* zinc-blende GaAs in F-43m, Be migration by the interstitial mechanism, path: the lowest for long-range travel, charge +2: DFT-HSE06 (remark: the same calculation in r2SCAN missed its lab check) ΔP_min, lowest principal value of the transition-state elastic dipole tensor less the orientational average of the ground-state one (P > 0 for expansion) -1.9 eV, middle principal value of the elastic dipole difference between the transition state and the orientational average of the ground state, positive for expansion -1.8 eV, largest principal value of the saddle-point elastic dipole tensor relative to the orientationally averaged ground-state dipole tensor (positive for lattice expansion) 2.7 eV
* amorphous GeO2, reaction Ge-O + NH3 → Ge-NH2 + H-O of one molecule with one Ge-O bond, at one 1.76 Å bond picked as typical, with the attacked Ge bonded to O at 1.74, O at 1.75, O at 1.76 and O at 1.77 Å, and the leaving O to 2 Ge at an angle of 126° to the bond: r2SCAN+rVV10 (remark: barely checked against measurements; a learned potential made the glass; other bonds change too; probably about 0.2 eV too low, to judge by coupled cluster on molecules; the highest of 2 saddles; the attacked bond doesn't fully break; a higher saddle may lie on the way) reaction barrier measured from the free molecule and the empty glass 0.76 eV
* H-terminated Ge(110) (one H per surface Ge atom), etch step (*Ge)(*GeH)2Ge(CH3) + HF(g) → (*Ge)(*GeH)GeF(CH3) + *GeH2 (HF breaking the Ge-Ge chain bond), 1.36 nm² surface cell: HSE06-D3(BJ)//r2SCAN+rVV10 (remark: not checked against measurements) ΔE_ads prior to reaction (< 0 when bound) -0.18 eV, reaction energy ΔEr (product relative to isolated reactants) 0.93 eV
* SiH2I2 on alpha-cristobalite SiO2(101) bearing 4.9 surface F per nm², non-dissociative adsorption, θ = 0.61 nm⁻²: ωB97M-V//r2SCAN+rVV10 (remark: not checked against measurements) adsorption energy E_ads (negative = exothermic) -0.50 eV
* (2×1)-reconstructed Si(100) surface with each dimer atom capped by one Cl, C atom (in C2H2; bonded to H and C, and to Cl of the surface) of reacted C2H2 (turned into C2H2Cl (with Cl from the slab, on Si)), surface coverage 0.85 nm⁻²: r2SCAN on r2SCAN+rVV10 geometries (remark: other products may be lower; less sure, as electrons probably drifted into a level that the hole pulls down) QTAIM charge of C in the presence of the core hole, including the hole's charge -0.96 e, number of electrons gained by the adsorbate on core-hole formation from Bader analysis, which overestimates the charge transfer 0.83
* antipolar HfO2 (Pbca) with Y at 12.5% of cation sites and 3.12% of O sites left vacant for charge compensation, dopants filling neighbouring cation planes sequentially, planes normal to b of the polar phase, unstrained Hf28Y4O62 supercell: DFT-PBEsol (remark: not checked against measurements) relative energy (polar Pca2_1 phase = 0) 0.9 meV per formula unit
* amorphous Ga-Zn oxide (Ga:Zn = 5:1), Ga atom (bonded to 4 O; 3.72 Å from the defect) at an O vacancy (charge 0; the missing O was bonded to 3 Ga; nearest metals Ga at 1.5 Å, Ga at 1.6 Å, Ga at 2.3 Å, Ga at 3.4 Å and Ga at 3.4 Å): HSE06 on r2SCAN geometries (remark: such values missed their lab check; a learned potential made the glass) ⁷¹Ga quadrupolar coupling constant C_Q 8.5 MHz
* monoclinic HfO2 in P21/c, La on Hf's site next to W on Hf's site, charge +2, spin 1/2, about C1 symmetry, nucleus: W with 7 O at 1.83 to 2.23 Å, part of the defect, 4.6 Å from the atom with the most spin: DD-PBE0 on HSE06 geometries (remark: transition-metal guests' couplings missed their lab check; the PAW potential made test molecules' isotropic parts too large; the isotropic part lacks core polarization) isotropic hyperfine parameter a for ¹⁸³W -0.13 MHz
* hexagonal La2O3, Ti_La defect, total spin moment of 0 μB in the +1 charge state and 1 μB in the 0 charge state: HISS (remark: this method missed its lab check) (+1/0) level relative to the valence band maximum 4.25 eV, (+1/0) level's depth below the conduction band minimum 1.64 eV
* InP in No. 216, interstitial Cu at the In core of the 90° Shockley partial, Burgers vector 1/6⟨112⟩, line along ⟨110⟩, glide plane (111), core structure: glide set, with the double-period reconstruction, one defect per 16.7 Å of line: dielectric-dependent r2SCAN hybrid on r2SCAN geometries (remark: the same calculation in r2SCAN missed its lab check in Si; includes the potential of a charged line, which depends on the cell) defect–dislocation binding energy for q = +1, positive for attraction 0.84 eV
* zinc-blende GaP in F-43m, Cd on Ga's site next to Mg on Ga's site, charge -1, spin 1/2, about Cs symmetry, nucleus: P with 4 Ga at 2.36 to 2.37 Å, 7.72 Å from the atom with the most spin: r2SCAN on HSE06 geometries spin density integrated over the atom's Voronoi cell 0.032 electrons
* alpha-Al2O3 in No. 167, Ga_Al–La_Al complex, charge -1, spin 1/2, about C1 symmetry, nucleus: Al with 6 O at 1.84 to 1.98 Å, 3.67 Å from the atom with the most spin: DD-PBE0 on HSE06 geometries (remark: this charge is never the stable one; the isotropic part lacks core polarization) ²⁷Al Fermi contact coupling A_iso 6.35 MHz, ²⁷Al dipolar hyperfine coupling b (A∥ = a_iso + 2b) 0.36 MHz
* clean β-Si3N4(0001) surface, O atom (in C4H10AlO; bonded to C and Al, and to Si of the surface) of the adsorbed product of the step AlMe2(OiPr) → AlMe(OiPr)* + Me*, surface coverage 0.67 nm⁻²: PBEsol ΔSCF on r2SCAN+rVV10 geometries (remark: not checked against measurements; the surface is metastable, as it has a lower form; the product may have lower forms) O 1s core-level shift with respect to O bound to C and Al in gaseous dimethylaluminum isopropoxide 1.53 eV
* H(ads) on Al3Ti(110) (Al termination, Cl precoverage 10.0 nm⁻²), surface cell area 1.4 nm²: rev-vdW-DF2 (remark: the surface itself rearranges; an adsorbed state may be short-lived; the layer has a lower arrangement that the search missed; may include a further rebuilding of the surface) minimum bond length from adsorbed-species hydrogen to surface aluminum 1.82 angstrom, minimum bond length from adsorbed-species hydrogen to surface titanium 1.83 angstrom
* clean (2×2)-reconstructed InN(0001) with indium adatoms, reaction CH4(g) → CH3* + H* (dissociative adsorption; CH3 goes to the In rest atom and H to the In adatom) at an adatom and the nearest rest atom (bare In and bare In), 1.30 nm² surface cell: r2SCAN+rVV10 zero-point energy correction to the transition-state energy relative to the separated reactants -0.15 eV
* bilayer of α-In2Se3-type Al2Se3 (fourfold side down) on α-In2Se3-type Al2Se3 (fourfold side up) in AcBbA AbBcA stacking, site order: bottom to top, uppercase = anion: DFT (LDA) (remark: not checked against measurements) relative stacking energy ΔE (reference: AcBbA BcCaB) 53.55 meV per unit cell, vertical distance between the nearest atomic planes of adjacent layers 3.878 angstrom
* Zn2SnO4 (P4122) with Si on 6.25% of the Zn sites (1.5×10²¹ cm⁻³), periodic array of neutral dopants, site beside 4 O, at the undoped r2SCAN lattice, site symmetry 2, no spin-orbit coupling: HSE06 on r2SCAN geometries (remark: not checked against measurements; another form is close in energy, and other methods may prefer it) rigid-band EF − E_CBM of the pure host at equal electron concentration 1.938 eV, density of states at EF with the host bands unperturbed and EF shifted to give the same electron concentration 3.4e+21 per eV per cm³
* bixbyite Y2O3, Ni_Y defect, yttrium site having 6 oxygen neighbours, mean distance 2.28 Å, excess of spin-up over spin-down worth 1 μB at charge 0 and 2 μB at charge -1: DD-r2SCAN (remark: the carrier changes its orbital on the way; the host also self-traps holes; from an extrapolated curve; such barriers missed their lab check, and real ones can be far lower) hole capture barrier Eb (classical, CCD, initial charge state q = -1) 0.10 eV
* reaction Ru(Me-amd)2(CO)2* + O* → Ru(CH3NC(CH3)NCH2)(Me-amd)(CO)2* + OH* on Ru(0001), Me-amd: N,N'-dimethylacetamidinate: rev-vdW-DF2 (remark: this method puts whole depositions too far uphill) reaction energy relative to isolated adsorbed species, without coadsorbate interactions 0.25 eV
* a bilayer of GaSe-type GaInSe2 (Se-In-Ga-Se from the bottom) on GaSe-type GaInSe2 (Se-Ga-In-Se from the bottom) sliding from AbbA BaaB to AbbA CbbC stacking, sites lettered from the bottom, anions in capitals: r2SCAN+rVV10 (remark: not checked against measurements) in-plane lattice constant held at the single-layer value 3.873 angstrom, magnitude of the electrostatic potential step across a lone GaSe-type GaInSe2 layer on this lattice 0.255 V, interlayer binding energy (in AbbA BaaB stacking) 15.00 meV/Å²
* reaction Ni(tmeda)Cl* + Al(CH3)3Cl* → Ni(tmeda)(CH3)Cl* + Al(CH3)2Cl* on Al-terminated NiAl(100), tmeda: tetramethylethylenediamine: harmonic transition-state theory on r2SCAN+rVV10//rev-vdW-DF2 (remark: the same calculation in rev-vdW-DF2 missed its lab check on barriers; a bond is so stretched that an adsorbate may be little more than its pieces; close to its periodic image, so may depend on the cell's size; the barrier may be far too high, as the path may not begin at the reactant's lowest pose; only an estimate, as no saddle converged) 200 °C forward rate constant per site at unit coverages, log10(k/s⁻¹) 2.9, 300 °C forward rate constant per site at unit coverages, log10(k/s⁻¹) 4.7, 400 °C forward rate constant per site at unit coverages, log10(k/s⁻¹) 6.0, log10 of the reverse rate constant in s⁻¹ at 300 °C, per site at unit coverages 7.6
* amorphous InGaZnO_x (In/Ga/Zn molar ratio 1/3/6), O atom (bonded to 1 Ga and 2 Zn; 2.98 Å from the defect) at an O vacancy (charge 0; the missing O was bonded to 1 Ga and 3 Zn; nearest metals Zn at 1.4 Å, Ga at 1.6 Å, Zn at 2.4 Å, Zn at 2.6 Å and Zn at 3.3 Å): HSE06 on r2SCAN geometries (remark: such values missed their lab check; a learned potential made the glass; includes a lasting rearrangement of the glass) oxygen-17 quadrupolar coupling C_Q 4.91 MHz
* clean (010)-oriented NiSi surface (Pnma convention, b shorter than a and c), C atom (bonded to 3 C and Ru) of intact adsorbed Ru(EtCp)2, surface coverage 0.44 nm⁻²: r2SCAN ΔSCF on r2SCAN+rVV10 geometries (remark: not checked against measurements; the thin slab distorts; the surface is metastable, as it has a lower form; partly dissociated, with a bond stretched by over 18%) core-level C 1s binding-energy shift (relative to C bonded to 3 C and Ru in gaseous Ru(EtCp)2, after adding the adsorbate-free surface's work function) -0.49 eV, initial-state part of the C 1s shift (relative to C bonded to 3 C and Ru in gaseous Ru(EtCp)2, after adding the adsorbate-free surface's work function) 1.57 eV, final-state (screening) part of the C 1s shift (relative to C bonded to 3 C and Ru in gaseous Ru(EtCp)2, after adding the adsorbate-free surface's work function) -2.06 eV
* gas-phase abstraction by NH2 from Cu(iPr-amd), giving Cu(CH3CH(CH3)NC(CH2)NCH(CH3)CH3) and NH3, iPr-amd: N,N'-diisopropylacetamidinate: ωB97M-V//ωB97X-D3(BJ) (remark: this method missed its lab check on transition metals' reaction enthalpies) molar reaction enthalpy ΔrH at T = 298 K -42.7 kJ mol⁻¹, ΔGr at 1 bar and 100 °C -42.1 kJ mol⁻¹, ΔGr at 1 bar and 200 °C -42.1 kJ mol⁻¹, ΔGr at 1 bar and 300 °C -42.1 kJ mol⁻¹, ΔGr at 1 bar and 400 °C -42.2 kJ mol⁻¹